DFT-LDA run on MgCdZn4O6 (R3), neutral Cu_{i} defect, 24-site supercell finished: greatest distance moved by any host atom = 1.690 Å
DFT (PBE) run on MgHgS2 (P-4m2), neutral Mg interstitial, 32-atom cell finished: greatest distance moved by any host atom = 0.627 Å
DFT (PBEsol) run on RuCuAl4 (P4/mmm), neutral B_{i} defect, 24-site supercell finished: greatest distance moved by any host atom = 0.190 Å
DFT (PBE) run on MgZn2O3 (P3m1), neutral Mg_{i} defect, in-plane biaxial strain of +0.75%, (0001) orientation (pseudocubic {111}), 24-atom simulation cell finished: greatest distance moved by any host atom = 2.350 Å
DFT (PBE) run on BaTi2As2O (P4/mmm), neutral As_{i} defect, 24-site supercell finished: greatest distance moved by any host atom = 1.175 Å
DFT (PBE) run on TiCoSi (P31m), neutral O_{i} defect, 27-site supercell finished: greatest distance moved by any host atom = 0.154 Å
DFT (PBE) run on ordered Sn0.5Ge0.5 (Fmmm), neutral C_{i} defect, biaxially strained by +3% in the (001) plane, cell of 36 atoms finished: greatest distance moved by any host atom = 0.669 Å
PBE+D3(BJ) run on beta-InSe (P63/mmc), neutral O_{i} defect, biaxially strained by -4.5% in the (0001) plane, cell of 32 atoms finished: greatest distance moved by any host atom = 0.861 Å
DFT (PBEsol) run on Cd3Hg3Se5Te (P3m1), neutral Se_{i} defect, 36-site supercell finished: greatest distance moved by any host atom = 1.009 Å
DFT (PBE) run on CsHg2 (Fd-3m), neutral Hg interstitial, 24-atom cell finished: greatest distance moved by any host atom = 0.920 Å
PBE+D3(BJ) run on ordered InSe0.5S0.5 (P-3m1), neutral In_{i} defect, 32-site supercell finished: greatest distance moved by any host atom = 0.374 Å
DFT (PBE) run on α-Si3N4, neutral N_{i} defect, 28-site supercell finished: greatest distance moved by any host atom = 0.439 Å